DFT results

TASK on r2SCAN geometries gives AlN (P63mc) at a doping level of 3.0×10²¹ cm⁻³ (6.25% substitution of Al by C) (neutral dopant superlattice, lattice fixed at the undoped r2SCAN value, C_s site, without SOC) (remark: not checked against measurements) a calculated first moment of the majority-spin C p-derived in-gap band, measured from the VBM of 3.22 eV, a calculated majority-spin C p in-gap band minimum relative to the VBM of 3.07 eV, a calculated top of the spin-majority C p states within the gap relative to the valence band maximum of 3.33 eV, a degree of filling of the majority-spin carbon p level in the forbidden gap of 100 % and a C weight of the majority-spin C p gap level of 49 %.